Relaxed structures from a DFT study of an N vacancy near the interface of HfO2 on GaN(0001)

They can include metastable forms and reference structures, such as a clean host or a free molecule. Learned potentials proposed many of the starting structures, and made any amorphous part.

A periodic cell (Ga75H4Hf36N74O73, charge -2, net moment 1 μB), relaxed in HSE06:
262
Lattice="11.4785 0 0 -0.4415 11.47 0 0.3635 -0.1144 23.3649" pbc="T T T"
N 6.708 0.454 0.07
N 8.915 2.64 0.1
N 5.744 3.446 0.09
N 10.252 7.896 0.078
N 0.988 10.297 0.104
N 0.578 1.675 0.175
N 2.557 4.037 0.165
N 10.944 4.758 0.181
N 4.866 6.443 0.15
N 1.841 7.076 0.192
N 6.998 8.666 0.211
N 4.154 9.389 0.205
N 3.641 1.035 0.326
N 7.982 5.672 0.278
N 9.321 10.973 0.299
Ga 4.351 4.628 0.749
Ga 0.538 8.47 0.703
Ga 8.826 9.109 0.694
Ga 8.466 0.883 0.793
Ga 5.372 1.68 0.838
Ga 10.697 2.958 0.828
Ga 7.515 3.827 0.79
Ga 1.228 5.31 0.824
Ga 9.806 6.147 0.828
Ga 5.826 10.109 0.841
Ga 2.788 10.646 0.754
Ga 2.24 2.259 0.926
Ga 3.547 7.67 0.924
Ga -0.341 11.454 0.944
Ga 6.615 6.894 0.969
N 8.432 0.796 2.75
N 4.406 4.622 2.742
N 0.478 8.434 2.702
N 8.85 9.174 2.701
N 2.705 10.713 2.745
N 11.512 -0.009 2.847
N 5.343 1.581 2.78
N 2.24 2.297 2.848
N 10.638 3.036 2.798
N 7.532 3.851 2.761
N 1.314 5.358 2.78
N 9.731 6.136 2.781
N 3.546 7.666 2.84
N 5.793 10.011 2.793
N 6.626 6.893 2.864
Ga 6.67 0.312 3.424
Ga 3.58 1.02 3.419
Ga 8.859 2.571 3.416
Ga 5.751 3.373 3.406
Ga 2.655 4.105 3.423
Ga 11.04 4.839 3.421
Ga 7.977 5.621 3.446
Ga 1.758 7.145 3.408
Ga 10.184 7.93 3.372
Ga 7.102 8.704 3.415
Ga 4.022 9.46 3.418
Ga 0.947 10.185 3.404
Ga 9.282 10.945 3.396
Ga 0.469 1.783 3.466
Ga 4.847 6.376 3.459
N 10.154 7.91 5.328
N 0.908 10.196 5.347
N 9.279 10.95 5.348
N 6.646 0.273 5.363
N 3.553 1.027 5.366
N 0.451 1.788 5.398
N 8.836 2.556 5.372
N 5.739 3.346 5.356
N 2.646 4.104 5.371
N 11.032 4.847 5.375
N 7.945 5.619 5.391
N 4.847 6.386 5.396
N 1.756 7.143 5.358
N 7.081 8.676 5.369
N 3.994 9.433 5.366
Ga 11.489 -0.011 5.992
Ga 8.414 0.758 6.007
Ga 5.322 1.55 5.989
Ga 2.222 2.314 6.005
Ga 10.604 3.067 6.028
Ga 7.505 3.83 6.018
Ga 4.405 4.606 6.027
Ga 1.315 5.371 6.036
Ga 9.718 6.135 6.012
Ga 6.611 6.9 6.033
Ga 3.509 7.657 6.035
Ga 0.431 8.416 5.99
Ga 8.846 9.172 6.025
Ga 5.755 9.951 6.003
Ga 2.669 10.704 5.997
N 11.477 -0.006 7.933
N 8.409 0.727 7.948
N 5.324 1.534 7.921
N 2.213 2.317 7.946
N 0.379 8.431 7.907
N 5.74 9.937 7.94
N 2.655 10.696 7.933
N 10.596 3.048 7.978
N 7.49 3.811 7.966
N 4.385 4.603 7.96
N 1.288 5.369 7.985
N 9.688 6.121 7.958
N 6.58 6.894 7.988
N 3.477 7.648 7.987
N 8.832 9.165 7.976
Ga 3.55 1.024 8.524
Ga 6.63 0.242 8.58
Ga 0.463 1.757 8.585
Ga 8.82 2.513 8.57
Ga 5.691 3.326 8.603
Ga 2.625 4.114 8.64
Ga 11.001 4.854 8.636
Ga 7.922 5.613 8.591
Ga 7.063 8.686 8.629
Ga 3.983 9.423 8.604
Ga 0.875 10.183 8.559
Ga 9.3 10.935 8.637
Ga 4.793 6.372 8.654
Ga 1.671 7.181 8.72
Ga 10.14 7.883 8.661
N 3.568 1.022 10.43
N 6.647 0.236 10.516
N 0.489 1.709 10.543
N 8.803 2.456 10.52
N 5.647 3.334 10.526
N 7.868 5.59 10.529
N 4.025 9.462 10.548
N 0.9 10.122 10.482
N 2.587 4.134 10.579
N 10.902 4.788 10.587
N 4.769 6.388 10.612
N 10.165 7.826 10.628
N 7.082 8.702 10.569
N 9.333 10.918 10.599
Ga 10.592 2.973 11.038
Ga 7.436 3.765 11.024
Ga 0.611 8.221 11.034
Ga 2.65 10.72 11.04
Ga 5.317 1.533 11.122
Ga 2.283 2.295 11.077
Ga 6.571 6.922 11.096
Ga 8.393 0.662 11.156
Ga 3.452 7.717 11.225
Ga 1.191 5.394 11.326
Ga 9.594 6.075 11.311
Ga 8.87 9.133 11.329
Ga 5.754 9.977 11.266
Ga 11.116 11.368 11.258
Ga 4.306 4.654 11.451
O 2.569 10.886 12.849
O 5.357 1.296 12.912
O 2.486 2.126 12.926
O 10.66 2.717 12.902
O 7.704 3.627 12.852
O 6.48 6.985 12.941
O 0.778 8.48 12.928
H 8.852 9.219 12.889
O 0.364 -0.058 13.132
O 8.346 0.601 13.098
O 5.253 4.337 13.101
O 2.957 5.168 13.131
O 9.023 6.087 13.135
O 5.761 9.991 13.137
O 3.517 7.943 13.181
Hf 1.786 6.786 13.683
Hf 0.784 1.821 13.923
Hf 8.905 2.432 13.891
Hf 6.907 5.233 13.985
Hf 3.951 0.744 14.091
Hf 5.245 8.116 14.183
Hf 1.327 9.987 14.277
O 0.096 5.821 14.564
Hf 6.997 11.047 14.648
Hf 4.044 4.541 14.759
O 5.154 6.218 14.818
O 8.907 4.113 15.023
Hf 9.638 6.201 15.025
O 6.948 8.993 14.965
O 3.187 10.37 15.135
O 1.99 0.744 15.161
O 1.461 3.211 15.229
O 10.469 1.804 15.368
O 2.549 5.866 15.444
O 1.498 8.162 15.428
O 5.665 0.325 15.511
O 7.812 1.689 15.548
O 4.162 2.433 15.465
O 6.075 4.106 15.662
O 7.661 6.385 15.702
O -0.019 10.156 15.788
O 8.643 10.663 15.91
Hf 0.817 4.825 16.237
O 9.816 7.929 16.204
O 4.363 8.36 16.181
Hf 6.064 2.172 16.642
Hf 10.779 0.141 16.657
Hf 7.883 8.698 16.665
O 10.061 5.22 16.767
Hf 4.286 10.356 16.822
Hf 2.563 2.064 16.852
Hf 9.379 3.101 16.868
Hf 3.004 7.116 16.98
Hf 0.12 8.55 17.12
O 6.34 10.096 17.122
O 2.51 4.131 17.227
O 4.573 5.656 17.235
Hf 6.643 5.445 17.371
O 0.802 6.499 17.434
O 7.531 3.456 17.539
O 0.909 1.224 17.613
O 11.369 3.628 17.622
O 3.569 0.391 17.692
O 2.098 8.853 17.871
O 9.846 1.434 18.011
O 6.824 7.462 17.964
O 4.369 2.677 18.169
O 10.701 10.17 18.157
O 6.16 0.843 18.291
O 8.475 5.825 18.695
O 8.278 9.448 18.657
Hf 3.734 4.584 18.814
Hf 10.446 5.598 18.75
O 4.492 9.818 18.843
O 3.082 6.627 19.052
O 10.667 7.597 19.098
Hf 6.468 10.484 19.13
Hf 11.548 2.313 19.2
O 5.821 4.789 19.22
O 1.965 3.198 19.478
Hf 4.398 0.992 19.572
O 10.065 3.758 19.623
Hf 2.923 8.857 19.703
Hf 7.923 7.502 19.753
Hf 9.734 10.416 19.903
O 11.475 0.544 20.276
O 8.437 0.11 20.387
O 2.467 10.669 20.374
O 6.511 8.886 20.462
O 5.815 -0.018 20.708
O 5.574 2.407 20.707
O 1.473 7.913 20.892
O 9.128 8.67 20.944
O 3.88 4.668 20.987
O 9.962 5.93 21.019
Hf 6.103 4.331 21.121
O 1.249 5.237 21.128
O 4.075 7.892 21.099
O 2.878 1.513 21.166
O 6.866 6.403 21.192
Hf 10.936 7.758 21.244
O 11.235 9.815 21.186
O 11.55 2.831 21.32
O 7.92 3.375 21.252
Hf 1.499 -0.094 21.547
Hf 7.159 1.279 21.45
Hf 2.005 3.362 21.529
Hf 2.714 6.422 21.532
Hf 9.936 3.969 21.651
Hf 5.803 8.019 22.08
H 3.945 1.037 22.676
H 8.216 5.789 22.654
H 9.763 10.884 22.653

A periodic cell (Ga75H4Hf36N74O73, charge -3), relaxed in HSE06:
262
Lattice="11.4785 0 0 -0.4415 11.47 0 0.3635 -0.1144 23.3649" pbc="T T T"
N 6.7 0.403 0.085
N 8.924 2.574 0.077
N 5.766 3.345 0.077
N 2.56 3.959 0.101
N 10.954 4.706 0.15
N 4.887 6.365 0.103
N 1.822 7.007 0.13
N 10.232 7.856 0.095
N 0.977 10.233 0.126
N 0.545 1.564 0.189
N 6.98 8.62 0.219
N 4.151 9.332 0.207
N 7.983 5.62 0.274
N 9.306 10.906 0.327
N 3.646 0.957 0.362
Ga 4.364 4.548 0.706
Ga 0.534 8.41 0.704
Ga 8.799 9.058 0.723
Ga 8.459 0.822 0.795
Ga 10.707 2.887 0.811
Ga 7.527 3.767 0.776
Ga 1.243 5.24 0.784
Ga 9.808 6.093 0.819
Ga 2.778 10.576 0.771
Ga 5.369 1.603 0.873
Ga 2.222 2.183 0.885
Ga 3.547 7.592 0.873
Ga 5.815 10.061 0.851
Ga 6.606 6.842 0.954
Ga -0.361 11.363 0.985
N 7.533 3.798 2.749
N 4.408 4.561 2.704
N 1.316 5.296 2.741
N 0.474 8.373 2.695
N 8.84 9.118 2.718
N 8.427 0.741 2.756
N 5.339 1.525 2.804
N 2.23 2.237 2.817
N 10.633 2.977 2.777
N 9.728 6.083 2.766
N 3.541 7.603 2.798
N 5.786 9.958 2.802
N 2.697 10.649 2.757
N 6.62 6.84 2.852
N 11.063 11.394 2.877
Ga 6.667 0.257 3.44
Ga 3.567 0.963 3.418
Ga 8.856 2.518 3.414
Ga 5.751 3.323 3.402
Ga 2.659 4.04 3.391
Ga 11.037 4.782 3.395
Ga 7.972 5.57 3.439
Ga 4.839 6.318 3.44
Ga 1.759 7.084 3.389
Ga 10.181 7.874 3.376
Ga 7.091 8.648 3.426
Ga 4.014 9.394 3.416
Ga 0.944 10.12 3.421
Ga 9.27 10.891 3.418
Ga 0.466 1.728 3.46
N 2.652 4.045 5.332
N 11.012 4.795 5.339
N 1.751 7.089 5.332
N 10.153 7.865 5.325
N 6.641 0.227 5.373
N 3.546 0.977 5.363
N 0.446 1.739 5.39
N 8.827 2.51 5.367
N 5.735 3.306 5.351
N 7.936 5.578 5.381
N 4.837 6.343 5.376
N 7.076 8.631 5.375
N 3.987 9.381 5.362
N 0.906 10.141 5.358
N 9.273 10.904 5.363
Ga 8.408 0.715 6.019
Ga 5.313 1.51 5.99
Ga 2.218 2.268 6
Ga 10.597 3.019 6.02
Ga 7.501 3.791 6.019
Ga 4.397 4.567 6.02
Ga 1.305 5.304 5.985
Ga 9.712 6.092 6.006
Ga 6.597 6.856 6.036
Ga 3.495 7.607 6.042
Ga 0.434 8.358 6.006
Ga 8.845 9.123 6.038
Ga 5.745 9.904 6.012
Ga 2.666 10.656 6.009
Ga 11.048 11.41 6.003
N 5.315 1.51 7.921
N 2.211 2.274 7.936
N 1.26 5.27 7.893
N 9.676 6.095 7.947
N 0.389 8.38 7.914
N 5.732 9.909 7.945
N 2.653 10.665 7.942
N 11.042 11.421 7.942
N 8.404 0.694 7.957
N 10.582 2.998 7.963
N 7.484 3.786 7.964
N 4.376 4.583 7.952
N 6.563 6.869 7.989
N 3.452 7.616 7.981
N 8.839 9.129 7.985
Ga 3.543 0.994 8.536
Ga 6.62 0.217 8.586
Ga 0.46 1.721 8.585
Ga 8.811 2.485 8.574
Ga 5.68 3.307 8.602
Ga 2.609 4.083 8.615
Ga 10.985 4.812 8.606
Ga 7.911 5.595 8.592
Ga 7.064 8.662 8.628
Ga 3.97 9.383 8.62
Ga 0.879 10.127 8.585
Ga 9.304 10.902 8.645
Ga 4.761 6.363 8.669
Ga 10.163 7.85 8.687
Ga 1.63 7.05 8.753
N 3.56 1.038 10.445
N 6.647 0.25 10.519
N 0.488 1.703 10.542
N 8.793 2.453 10.523
N 5.636 3.344 10.522
N 10.848 4.763 10.548
N 7.844 5.602 10.532
N 0.911 10.108 10.51
N 2.567 4.147 10.553
N 4.71 6.443 10.629
N 10.214 7.821 10.646
N 7.096 8.706 10.564
N 4.046 9.496 10.56
N 9.342 10.912 10.607
Ga 10.59 2.966 11.032
Ga 7.426 3.771 11.02
Ga 8.399 0.66 11.147
Ga 5.312 1.545 11.135
Ga 2.272 2.319 11.081
Ga 1.144 5.513 11.145
Ga 6.532 6.94 11.082
Ga 0.746 8.176 11.138
Ga 2.656 10.732 11.059
Ga 9.592 6.081 11.298
Ga 3.346 7.804 11.293
Ga 8.9 9.115 11.331
Ga 5.77 9.986 11.256
Ga 11.128 11.362 11.276
Ga 4.267 4.697 11.425
O 5.353 1.326 12.932
O 2.492 2.194 12.943
O 10.67 2.753 12.902
O 7.696 3.654 12.855
O 6.483 7.038 12.929
H 8.849 9.215 12.889
O 2.566 10.934 12.874
O 8.362 0.633 13.084
O 5.239 4.387 13.066
O 2.938 5.245 13.098
O 9.019 6.097 13.136
O 0.663 8.556 13.064
O 5.786 10.034 13.133
O 0.372 0.015 13.15
O 3.492 8.071 13.352
Hf 1.777 6.869 13.652
Hf 8.915 2.471 13.88
Hf 6.906 5.285 13.95
Hf 0.794 1.893 13.953
Hf 3.921 0.816 14.116
Hf 5.269 8.17 14.193
Hf 1.325 10.048 14.306
O 0.106 5.888 14.593
Hf 6.974 11.126 14.617
Hf 4.03 4.603 14.699
O 5.146 6.265 14.795
O 8.97 4.137 15.018
Hf 9.642 6.231 15.022
O 6.951 9.076 14.994
O 1.966 0.812 15.184
O 3.172 10.469 15.195
O 1.464 3.291 15.294
O 10.479 1.858 15.383
O 5.656 0.408 15.512
O 7.815 1.732 15.511
O 4.118 2.516 15.477
O 2.558 5.935 15.452
O 1.517 8.213 15.512
O 6.079 4.154 15.628
O 7.663 6.378 15.648
O -0.044 10.189 15.798
O 8.637 10.751 15.904
O 9.8 7.975 16.204
O 4.395 8.469 16.207
Hf 0.833 4.931 16.275
Hf 6.06 2.259 16.61
Hf 10.796 0.194 16.655
Hf 7.926 8.864 16.669
O 10.058 5.25 16.798
Hf 2.554 2.199 16.937
Hf 9.418 3.159 16.861
Hf 3.02 7.252 16.939
Hf 4.294 10.476 16.854
Hf 0.098 8.605 17.127
O 4.659 5.793 17.231
O 6.336 10.184 17.162
O 2.505 4.284 17.322
Hf 6.719 5.505 17.338
O 7.562 3.506 17.505
O 0.719 6.574 17.53
O 0.888 1.244 17.569
O 3.566 0.528 17.723
O 11.432 3.696 17.675
O 6.936 7.526 17.91
O 2.059 8.924 17.899
O 9.867 1.479 18.029
O 4.51 2.855 18.08
O 10.675 10.212 18.18
O 6.116 0.903 18.281
O 8.252 9.567 18.691
Hf 3.85 4.753 18.765
Hf 10.468 5.611 18.808
O 8.482 5.807 18.756
O 4.466 9.86 18.853
O 3.13 6.744 19.02
Hf 11.569 2.287 19.179
O 5.902 4.917 19.217
O 10.411 7.635 19.157
Hf 6.421 10.573 19.172
O 2.222 2.762 19.347
Hf 4.385 1.229 19.542
O 10.092 3.73 19.648
Hf 7.986 7.579 19.689
Hf 2.91 8.924 19.711
Hf 9.693 10.486 19.938
O 11.441 0.578 20.308
O 8.394 0.193 20.433
O 6.479 8.92 20.439
O 2.344 10.647 20.421
O 5.754 0.115 20.709
O 5.601 2.546 20.654
O 1.394 5.122 20.727
O 1.374 7.88 20.833
O 3.943 4.722 20.944
O 9.06 8.757 21.014
Hf 6.174 4.45 21.107
O 10.092 5.893 21.078
O 4.033 7.899 21.128
O 6.944 6.47 21.178
O 11.178 9.867 21.245
O 2.973 1.46 21.328
O 0.237 2.869 21.285
O 7.949 3.444 21.278
Hf 10.855 7.83 21.282
Hf 2.185 3.337 21.391
Hf 2.649 6.441 21.426
Hf 7.116 1.366 21.501
Hf 1.458 -0.058 21.619
Hf 10.012 3.936 21.657
Hf 5.817 8.016 22.044
H 8.239 5.739 22.65
H 3.959 0.945 22.709
H 9.769 10.792 22.683

A periodic cell (Ga75H4Hf36N74O73, net moment 1 μB), relaxed in HSE06:
262
Lattice="11.4785 0 0 -0.4415 11.47 0 0.3635 -0.1144 23.3649" pbc="T T T"
N 8.925 2.638 0.045
N 6.72 0.457 0.066
N 0.58 1.661 0.139
N 5.763 3.458 0.052
N 2.555 4.041 0.128
N 10.938 4.754 0.133
N 4.849 6.449 0.147
N 10.257 7.893 0.072
N 0.981 10.293 0.112
N 1.833 7.068 0.239
N 7.005 8.666 0.206
N 4.152 9.381 0.208
N 3.648 1.032 0.321
N 7.99 5.675 0.266
N 9.329 10.968 0.3
Ga 4.361 4.624 0.747
Ga 0.534 8.471 0.734
Ga 8.831 9.11 0.712
Ga 8.48 0.884 0.793
Ga 5.384 1.683 0.832
Ga 10.702 2.951 0.808
Ga 7.537 3.828 0.78
Ga 1.218 5.291 0.84
Ga 9.812 6.14 0.829
Ga 5.838 10.117 0.85
Ga 2.786 10.645 0.766
Ga 2.236 2.251 0.91
Ga 6.629 6.891 0.97
Ga 3.544 7.667 0.97
Ga -0.342 11.456 0.963
N 8.45 0.794 2.749
N 4.421 4.609 2.733
N 0.49 8.428 2.726
N 8.868 9.167 2.713
N 5.357 1.577 2.773
N 2.251 2.291 2.835
N 10.654 3.031 2.783
N 7.552 3.842 2.751
N 1.327 5.344 2.789
N 9.754 6.13 2.781
N 5.808 10.008 2.795
N 2.714 10.707 2.753
N 0.051 -0.011 2.863
N 6.645 6.885 2.865
N 3.56 7.658 2.874
Ga 6.689 0.312 3.426
Ga 3.594 1.018 3.419
Ga 8.88 2.566 3.42
Ga 5.774 3.363 3.405
Ga 2.673 4.09 3.426
Ga 11.053 4.825 3.433
Ga 8 5.61 3.445
Ga 1.766 7.133 3.428
Ga 10.199 7.922 3.392
Ga 7.118 8.699 3.419
Ga 4.04 9.463 3.426
Ga 0.96 10.181 3.425
Ga 9.296 10.943 3.408
Ga 0.484 1.783 3.476
Ga 4.872 6.358 3.461
N 6.674 0.267 5.371
N 3.575 1.018 5.376
N 0.476 1.785 5.418
N 8.87 2.548 5.385
N 5.77 3.33 5.363
N 2.674 4.082 5.382
N 11.063 4.833 5.394
N 7.985 5.604 5.397
N 4.887 6.36 5.402
N 1.783 7.128 5.395
N 10.185 7.9 5.36
N 7.108 8.666 5.377
N 4.023 9.433 5.375
N 0.927 10.184 5.381
N 9.303 10.944 5.365
Ga 11.508 -0.011 6.007
Ga 8.439 0.754 6.017
Ga 5.347 1.536 5.995
Ga 2.249 2.297 6.026
Ga 7.537 3.817 6.019
Ga 4.433 4.58 6.028
Ga 1.346 5.337 6.038
Ga 9.752 6.119 6.026
Ga 6.654 6.885 6.024
Ga 3.565 7.649 5.997
Ga 0.456 8.409 6.016
Ga 8.869 9.168 6.03
Ga 5.787 9.946 6.002
Ga 2.693 10.699 6.004
Ga 10.628 3.059 6.054
N 5.351 1.512 7.944
N 11.503 -0.008 7.965
N 8.44 0.724 7.974
N 2.244 2.298 7.986
N 10.629 3.055 8.027
N 7.527 3.797 7.981
N 4.416 4.567 7.977
N 1.342 5.341 8.021
N 9.741 6.104 7.988
N 6.639 6.874 7.992
N 3.563 7.635 7.964
N 0.437 8.401 7.987
N 8.867 9.16 7.995
N 5.776 9.926 7.951
N 2.683 10.683 7.954
Ga 1.79 7.142 8.51
Ga 6.666 0.226 8.589
Ga 3.583 1.004 8.551
Ga 0.488 1.759 8.615
Ga 8.85 2.504 8.594
Ga 5.74 3.297 8.594
Ga 7.973 5.59 8.593
Ga 4.865 6.335 8.606
Ga 7.095 8.672 8.624
Ga 4.021 9.42 8.587
Ga 0.908 10.197 8.572
Ga 2.67 4.074 8.684
Ga 11.053 4.853 8.685
Ga 10.152 7.871 8.661
Ga 9.323 10.932 8.655
N 6.674 0.195 10.538
N 3.61 0.975 10.476
N 5.716 3.284 10.541
N 7.931 5.567 10.547
O 1.81 7.274 10.453
N 4.017 9.402 10.548
N 0.907 10.196 10.516
N 0.508 1.747 10.595
N 8.832 2.457 10.569
N 4.819 6.309 10.574
N 10.157 7.831 10.647
N 7.088 8.674 10.576
N 9.349 10.916 10.634
N 2.659 4.057 10.663
N 11.016 4.84 10.669
Ga 5.365 1.483 11.14
Ga 2.321 2.22 11.145
Ga 10.61 3.013 11.077
Ga 7.489 3.76 11.054
Ga 6.618 6.883 11.072
Ga 0.411 8.462 11.11
Ga 2.687 10.687 11.098
Ga 8.408 0.649 11.2
Ga 3.585 7.646 11.155
Ga 11.548 -0.028 11.282
Ga 4.431 4.525 11.347
Ga 8.841 9.14 11.348
Ga 5.757 9.937 11.27
Ga 9.631 6.069 11.364
Ga 1.307 5.264 11.519
O 10.532 2.747 12.938
O 7.473 3.621 12.922
O 6.427 6.898 12.913
H 8.838 9.191 12.908
O 2.646 10.762 12.929
O 5.414 1.287 12.95
O 2.481 1.911 13.004
O 3.423 7.646 13.032
O 0.686 8.55 12.96
O 8.303 0.559 13.144
O 5.657 9.901 13.136
O 0.39 0.011 13.161
O 4.684 4.389 13.22
O 9.062 6.075 13.181
Hf 1.593 6.952 13.822
Hf 8.77 2.41 13.934
Hf 0.675 1.98 13.979
Hf 6.742 5.225 14.041
Hf 3.957 0.806 14.063
Hf 5.199 8.078 14.145
Hf 1.18 10.111 14.288
O 0.031 5.907 14.623
O 1.569 3.616 14.702
Hf 6.991 11.004 14.742
O 5.127 6.206 14.851
O 6.891 8.902 14.975
O 8.845 4.071 15.089
Hf 9.558 6.055 15.091
Hf 3.994 4.446 15.176
O 10.341 1.824 15.348
O 2.581 5.952 15.3
O 1.467 8.239 15.42
O 2.827 10.703 15.351
O 5.595 0.281 15.524
O 1.366 0.969 15.56
O 7.74 1.631 15.591
O 3.994 2.306 15.599
O 5.977 4.015 15.703
O 7.597 6.256 15.694
O 11.285 10.037 15.751
O 8.622 10.614 15.908
O 4.219 8.467 16.006
Hf 0.844 4.751 16.189
O 9.758 7.766 16.34
Hf 11.052 0.23 16.656
Hf 6.019 2.1 16.737
Hf 7.894 8.762 16.672
O 10.241 4.982 16.845
Hf 4.185 10.374 16.84
Hf 9.391 3.013 16.932
O 2.651 4.14 17.015
Hf 2.95 7.159 16.951
O 4.556 5.63 17.143
O 6.278 10.113 17.088
Hf 2.451 2.02 17.155
O 0.288 3.117 17.248
Hf 0.061 8.534 17.162
O 0.863 6.467 17.348
Hf 6.644 5.432 17.405
O 7.524 3.439 17.557
O 3.594 0.432 17.837
O 6.762 7.463 17.931
O 2.081 8.87 17.858
O 1.027 0.855 18.033
O 9.912 1.365 18.025
O 10.652 10.146 18.136
O 4.419 2.721 18.214
O 6.187 0.85 18.345
O 8.481 5.909 18.662
O 8.212 9.452 18.663
Hf 3.748 4.619 18.808
Hf 10.416 5.73 18.769
O 4.472 9.78 18.822
O 3.113 6.651 18.951
O 10.85 7.663 19.085
Hf 6.428 10.489 19.123
Hf 11.562 2.23 19.208
O 5.8 4.854 19.226
O 2.039 3.151 19.312
O 10.173 3.772 19.361
Hf 4.404 1.018 19.685
Hf 2.905 8.841 19.72
Hf 7.782 7.545 19.759
Hf 9.716 10.413 19.887
O 8.413 0.091 20.373
O 11.353 0.565 20.421
O 6.454 8.914 20.496
O 2.483 10.634 20.455
O 5.807 -0.023 20.744
O 5.611 2.417 20.728
O 10.063 5.892 20.933
O 1.505 7.882 20.948
O 9.134 8.611 20.865
O 3.901 4.643 20.965
O 1.355 5.223 21.034
O 2.87 1.521 21.132
O 4.083 7.837 21.062
O 11.601 2.9 21.232
O 7.976 3.407 21.177
Hf 6.138 4.338 21.15
O 6.854 6.405 21.208
O 11.239 9.8 21.157
Hf 10.96 7.775 21.268
Hf 7.189 1.271 21.46
Hf 2.082 3.39 21.49
Hf 9.979 3.958 21.598
Hf 2.749 6.424 21.63
Hf 1.032 11.359 21.583
Hf 5.765 8.042 22.141
H 8.226 5.793 22.644
H 3.965 1.016 22.672
H 9.772 10.896 22.654
